Computed values

With ωB97M-V/SMD//B3LYP-D4, we obtain for the intermediate minimum on the reaction profile for Si–N scission by OH⁻ in the water-solvated SiCN model cluster Si(CH3)2(NH2)-NHSiH3 (3 further explicit waters, etchant at 1 mol/L, associative path; at this point: adduct) a WBI(Si–N_leaving) of 0.74, a central Si atomic charge (IAO) of 1.57 e, an intrinsic atomic orbital (IAO) charge of the departing nitrogen of -1.16 e and a Si–O Wiberg index for the newly created bond of 0.35.
Calculations on the second transition state in the aqueous cleavage of the Si-N bond of SiCl(OH)2-NHSiH3 (a cluster model of nitride with leftover Cl) by water (helped by H3PO4) (3 further explicit waters, etchant at 1 mol/L, associative path; at this point: 2 H transfers) with ωB97M-V/SMD//B3LYP-D4 yield a WBI(Si–N_leaving) of 0.64, a central Si atomic charge (IAO) of 1.73 e and an intrinsic atomic orbital (IAO) charge of the departing nitrogen of -1.08 e.
With ωB97M-V/SMD//B3LYP-D4, we obtain for the first intermediate in the aqueous cleavage of the Si-N bond of Si(NH2)F2-NH2 (a cluster model of silicon nitride) by water (3 further explicit waters, in pure water, associative path; at this point: adduct) a WBI(Si–N_leaving) of 0.78, a central Si atomic charge (IAO) of 1.90 e, an intrinsic atomic orbital (IAO) charge of the departing nitrogen of -1.02 e and a Si–O Wiberg index for the newly created bond of 0.34.
With ωB97M-V/SMD//B3LYP-D4, we obtain for the third intermediate in the aqueous cleavage of the Si-N bond of Si(NH2)3-NHSi(CH3)3 (a cluster model of SiCN) by HF with H3O⁺ (3 further explicit waters, etchant at 1 mol/L, its parts already together, associative path; at this point: adduct) a WBI(Si–N_leaving) of 0.67, a central Si atomic charge (IAO) of 1.77 e and an intrinsic atomic orbital (IAO) charge of the departing nitrogen of -1.14 e.
With ωB97M-V/SMD//B3LYP-D4, we obtain for INT2 for aqueous H2SO4-assisted Si–N hydrolysis of the Si3N4 model cluster Si(OH)3-N(SiH3)2 (3 further explicit waters, etchant at 1 mol/L, its parts already together, associative path; at this point: adduct) a WBI(Si–N_leaving) of 0.37, a central Si atomic charge (IAO) of 1.85 e and an intrinsic atomic orbital (IAO) charge of the departing nitrogen of -1.10 e.
With ωB97M-V/SMD//B3LYP-D4, we obtain for the third transition state in the aqueous cleavage of the Si-N bond of Si(NHSiH3)(OSiH3)(OH)-NHSiH3 (a cluster model of silicon oxynitride) by F⁻ (3 further explicit waters, etchant at 1 mol/L, associative path; at this point: Si-N breaks and H transfer) a WBI(Si–N_leaving) of 0.35, a central Si atomic charge (IAO) of 1.82 e and an intrinsic atomic orbital (IAO) charge of the departing nitrogen of -0.96 e.
With ωB97M-V/SMD//B3LYP-D4, we obtain for the second transition state in the aqueous cleavage of the Si-N bond of Si(NH2)3-NH2 (a cluster model of silicon nitride) by HF with acetic acid (3 further explicit waters, etchant at 1 mol/L, its parts already together, associative path; at this point: H transfer) a WBI(Si–N_leaving) of 0.42, a central Si atomic charge (IAO) of 1.79 e and an intrinsic atomic orbital (IAO) charge of the departing nitrogen of -0.78 e.
With ωB97M-V/SMD//B3LYP-D4, we obtain for the fourth transition state in the aqueous cleavage of the Si-N bond of Si(NH2)3-NHSi(CH3)3 (a cluster model of SiCN) by HF2⁻ (3 further explicit waters, etchant at 1 mol/L, associative path; at this point: Si-N breaks) a WBI(Si–N_leaving) of 0.08, a central Si atomic charge (IAO) of 1.84 e and an intrinsic atomic orbital (IAO) charge of the departing nitrogen of -1.01 e.
With ωB97M-V/SMD//B3LYP-D4, we obtain for the second transition state in the aqueous cleavage of the Si-N bond of Si(OH)3-NH2 (a cluster model of silicon nitride) by water (helped by ethylenediamine) (3 further explicit waters, etchant at 1 mol/L, associative path; at this point: H transfer) a WBI(Si–N_leaving) of 0.38, a central Si atomic charge (IAO) of 1.84 e and an intrinsic atomic orbital (IAO) charge of the departing nitrogen of -0.76 e.
Calculations on the second transition state for H3PO4-assisted hydrolysis of the Si–N bond in the silicon nitride cluster model Si(NH2)3-NHSi(NH2)3 in aqueous solution (3 further explicit waters, etchant at 1 mol/L, associative path; at this point: H transfer) with ωB97M-V/SMD//B3LYP-D4 yield a WBI(Si–N_leaving) of 0.67, a central Si atomic charge (IAO) of 1.71 e and an intrinsic atomic orbital (IAO) charge of the departing nitrogen of -1.20 e.
With ωB97M-V/SMD//B3LYP-D4, we obtain for the second transition state in the aqueous cleavage of the Si-N bond of Si(NH2)F2-N(SiH3)2 (a cluster model of silicon nitride) by acid hydrolysis with H3O⁺ (3 further explicit waters, etchant at 1 mol/L, associative path; at this point: H transfer) a WBI(Si–N_leaving) of 0.78, a central Si atomic charge (IAO) of 1.93 e and an intrinsic atomic orbital (IAO) charge of the departing nitrogen of -1.32 e.
With ωB97M-V/SMD//B3LYP-D4, we obtain for the second intermediate in the aqueous cleavage of the Si-N bond of Si(NHSiH3)2F-NHSiH3 (a cluster model of silicon nitride) by water (helped by H2SO4) (3 further explicit waters, etchant at 1 mol/L, its parts already together, associative path; at this point: adduct) a WBI(Si–N_leaving) of 0.57, a central Si atomic charge (IAO) of 1.80 e, an intrinsic atomic orbital (IAO) charge of the departing nitrogen of -0.94 e and a Si–O Wiberg index for the newly created bond of 0.51.
With ωB97M-V/SMD//B3LYP-D4, we obtain for the second transition state in the aqueous cleavage of the Si-N bond of Si(OSiH3)2(OH)-NHSiH3 (a cluster model of silicon oxynitride) by HF (3 further explicit waters, etchant at 1 mol/L, associative path; at this point: H transfer) a WBI(Si–N_leaving) of 0.62, a central Si atomic charge (IAO) of 1.87 e and an intrinsic atomic orbital (IAO) charge of the departing nitrogen of -1.08 e.
With ωB97M-V/SMD//B3LYP-D4, we obtain for the first transition state in the aqueous cleavage of the Si-N bond of Si(NHSiH3)(NH2)2-NH2 (a cluster model of silicon nitride) by HF2⁻ (3 further explicit waters, etchant at 1 mol/L, associative path; at this point: Si-F forms) a WBI(Si–N_leaving) of 0.54, a central Si atomic charge (IAO) of 1.75 e, an intrinsic atomic orbital (IAO) charge of the departing nitrogen of -0.80 e and a Si-F WBO (bond being formed) of 0.13.
Calculations on the second TS of Si-N bond scission by the HF2⁻ ion in aqueous solution (Si(NH2)2F-NHSiH3 cluster model of silicon nitride) (no further explicit waters, etchant at 1 mol/L, associative path; at this point: H transfer) with ωB97M-V/SMD//B3LYP-D4 yield a WBI(Si–N_leaving) of 0.65, a central Si atomic charge (IAO) of 1.81 e and an intrinsic atomic orbital (IAO) charge of the departing nitrogen of -1.20 e.
Calculations on the first intermediate in the aqueous cleavage of the Si-N bond of SiF3-NHSiH3 (a cluster model of silicon nitride) by F⁻ (1 further explicit water, etchant at 1 mol/L, associative path; at this point: adduct) with ωB97M-V/SMD//B3LYP-D4 yield a WBI(Si–N_leaving) of 0.78, a central Si atomic charge (IAO) of 2.00 e and an intrinsic atomic orbital (IAO) charge of the departing nitrogen of -1.20 e.